First-principles data

* Pb1 S2 Se2 Sn3 (C2/m, #12): AK13 (remark: doubtful) conduction-band effective mass 0.19 m0
* cesium zirconium chloride (Cs2ZrCl6) (P-3m1, #164): DFT (r2SCAN) (remark: doubtful: two programs disagree under PBEsol) hole effective mass m_h* harmonically averaged over directions 2.779 m0